Simulation summary

ZnSiPAs (No. 160), indium dopant on a zinc site (In_Zn), substitution level 1/7; PBE; DOS near E_F (about ±0.4 eV) 0.265 states/eV per atom
CsCl-type cesium hydride (No. 221), (110)-oriented surface, 13.6 Å thick; PBE; γ_surf 0.15 J/m^2
B1 hafnium nitride, oxygen dopant on a nitrogen site (O_N), substitution level 1/16; WC; DOS near E_F (about ±0.4 eV) 0.281 states/eV per atom
NbWS₄ (niobium tungsten sulfide) (No. 12), sheet, layer count 1; LDA (remark: doubtful: it includes the strain energy of another functional's geometry); formation energy per atom -1.15 eV per atom
InGaAlAs₃ (indium gallium aluminum arsenide) (No. 156), (11-20)-oriented surface, 8.2 Å thick; revTPSS; ionisation energy 5.13 eV
Mo₃SeS₅ (No. 8), sheet, layer count 1; PBE+D3(BJ); formation energy per atom -0.87 eV per atom
intermetallic CoCu (No. 187), (11-20)-oriented surface, 9.9 Å thick; RPBE; DOS near E_F (about ±0.2 eV) 1.012 states/eV per atom; spin polarization ratio near the Fermi energy -69.45 %; maximum spin magnetic moment on a single atom 1.818 Bohr magnetons
La₂FeAlO₆ (lanthanum iron aluminum oxide) (No. 148), neutral iron on the lanthanum site (Fe_La), supercell size: 40 atoms; PBE (remark: not the ground state; doubtful); cell spin magnetic moment 25 Bohr magnetons
BiTaS₂Se₂ (No. 8), sheet, layer count 1; LDA; DOS near E_F (about ±0.2 eV) 0.262 states/eV per atom
InGaSe2, sheet; revPBE (remark: doubtful: it includes the strain energy of another functional's geometry); alloy formation energy referenced to the corresponding InSe and GaSe sheets 8.920 meV/atom
InGaS₂ (indium gallium sulfide) (No. 160), sheet, layer count 1; PBEsol+D3 (remark: doubtful); electron affinity 4.65 eV
SnGe2 (P3m1), neutral H interstitial, 24-atom cell, Ge-rich; TPSS (remark: doubtful: it includes the strain energy of another functional's geometry); E_form 1.39 eV
intermetallic NaZn₁₃ (No. 226), neutral zinc monovacancy (V_Zn) (10-fold site), supercell size: 28 atoms; PBEsol; average outward displacement of the defect's nearest neighbors -0.066 Å; largest host-atom relaxation distance 0.164 Å
SiGe₇ (No. 215); LDA; bulk modulus K 77 GPa
zinc-blende gallium nitride (No. 216), (110)-oriented surface, 8.0 Å thick; r²SCAN; calculated band-gap energy 1.73 eV [experimental value: bulk GaN (zincblende, F-43m): band gap 3.24 eV (300 K, direct)]
intermetallic FeCo₃, (001) film, approx. thickness: 8 Å, orientation: {111} (parent cubic basis), substitution: Mn for outermost Fe; vdW-DF-cx; magnetization M 1.82 Bohr magnetons per atom
CrAs (Pnma), (100) surface, 5.6 Å film; LDA; calculated band-gap energy 0.00 eV [experimental value: bulk CrAs (MnP type, Pnma): band gap 0 eV (a metal, no gap)]
Cd₃ZnSe₃S (No. 6); PBE; G_Hill 17.96 GPa; VRH-averaged elastic modulus E 48.03 GPa; mixing energy relative to Cd₃ZnSe₄ and Cd₃ZnS₄ in the Pmm2 structure 2.878 meV/atom
Si₄C₃Ge (No. 115), neutral silicon monovacancy (V_Si) (next to 4 C), supercell size: 32 atoms; PBEsol; DOS near E_F (about ±0.4 eV) 0.173 states/eV per atom
Al2PAs (P3m1), (11-20) surface, 5.9 Å film; LDA; ionisation energy 5.75 eV
FeCoB₂ (iron cobalt boride) (No. 31); PBEsol; magnetization M 0.26 Bohr magnetons per atom
InGa₂As₃ (indium gallium arsenide) (No. 119), (100)-oriented surface, 8.3 Å thick; rVV10; electron affinity 4.27 eV
aluminum chloride (No. 12), sheet, 5 monolayers; PBE0@PBE; electron affinity 1.75 eV
Al₄PAs₃ (No. 38), neutral interstitial copper (Cuᵢ), 32-atom supercell, elemental reference states; PBE; E_form 1.78 eV